{"compound": "barium magnesium tetrafluoride", "space_group": "Cmcm", "system": "Cu_Mg defect, sublattice concentration 1/4", "method": "mBJ", "net spin magnetization integrated over the cell [μ_B]": 1, "highest spin moment of any atom [μ_B]": 0.867}
{"compound": "Cd3ZnS3Te", "space_group": "Cm", "system": "(010) surface, slab thickness = 6.2 Å", "method": "EV93", "calculated smallest valence-to-conduction band gap at the same k-point [eV]": 2.231}
{"compound": "CoAu3Al6", "space_group": "P3m1", "system": "(11-20) surface, slab thickness = 4.2 Å", "method": "GGA-PBEsol", "E_vac − EF [eV]": 4.60}
{"compound": "In2Ga5P2As5", "space_group": "Imm2", "system": "neutral P_In defect (next to 4 As), 28-atom supercell, referenced to the pure elements", "method": "r²SCAN", "defect formation enthalpy ΔHf [eV]": 2.41}
{"compound": "PtAgCu3", "space_group": "I4mm", "system": "neutral Ag_Pt defect, 25 atoms per supercell", "method": "AM05", "remark": "doubtful", "D(E) averaged from about 0.4 eV below to about 0.4 eV above EF [states/eV per atom]": 0.367}
{"compound": "Mg2Pd9In", "space_group": "P4/mmm", "system": "neutral Mg-on-Pd antisite (site 3 of 4), 24-atom cell", "method": "r²SCAN", "avg. 1NN radial relaxation around the defect (+ outward, − inward) [Å]": -0.022, "displacement d_max of the most displaced host atom [Å]": 0.054}
{"compound": "Y4HfRh5", "space_group": "P4/mmm", "system": "(110) surface, slab thickness = 9.4 Å", "method": "vdW-DF3-opt1", "E_vac − EF [eV]": 3.81}
{"compound": "Mn3Fe2Co", "system": "(010) surface slab, around 8 Å in thickness, indices relative to the ordered structure's axes, outermost Mn exchanged for Cr", "method": "GGA-PBEsol", "remark": "doubtful", "average nearest-neighbor distance ⟨dNN⟩ [Å]": 2.339, "thickness excluding van der Waals radii [Å]": 6.069, "separation between a replacement atom and the closest atom in the rest of the thin film [Å]": 2.264}